Al2TaTi [Pmmm, no. 47], at 3 GPa by PBE → D(E) averaged from about 0.2 eV below to about 0.2 eV above EF 0.640 states/eV per atom, mean carrier speed at the Fermi energy 4.141 10⁵ m/s
ordered In0.5Ga0.5S [P-6m2, no. 187] by r2SCAN+D3(BJ) → C33 39.12 GPa, C44 10.00 GPa, ν_VRH 0.259
Mn5Cr2SmC2 [Cmmm, no. 65] by PBE → a 12.32 angstrom, unit-cell parameter b 13.25 angstrom, cell parameter along the c axis 2.783 angstrom
Rb5AgTe3 [P-62m] by LDA → CBM effective mass 0.21 mₑ
YSc2N3 [Immm, no. 71] by LDA → Hill-averaged shear modulus GH 152.6 GPa, isotropic Young's modulus in the Voigt–Reuss–Hill (VRH) scheme 366.6 GPa, ν_VRH 0.201, polycrystalline longitudinal sound velocity 8.927 km/s, transverse sound velocity vt of the polycrystalline aggregate 5.459 km/s, Debye temperature (elastic) 785.2 K
wurtzite GaP, +1.5% biaxial strain in the (0001) plane, other dimensions held by r2SCAN → CBM effective mass 0.18 mₑ [experimental value: GaP (F-43m): electron mass = 0.25 m_e (n-type, cyclotron mass, B along [100], pulsed-field cyclotron resonance)]
Sn3HfTe8 [R-3m, no. 166] by MACE-MPA-0 (machine-learned potential) → bulk elastic modulus 22 GPa
NaCl-type CeS by MS2 (remark: doubtful) → D(E) averaged from about 0.2 eV below to about 0.2 eV above EF 2.037 states/eV per atom